Simulation summary

HISS predicts that SnSi3 (space group P-4m2) has a computed direct gap Eg,dir of 1.248 eV. HSE06 gives LiCuInAlTe4 (space group I-4) ([110] axis strained uniaxially by +2%) a computed direct gap Eg,dir of 2.066 eV.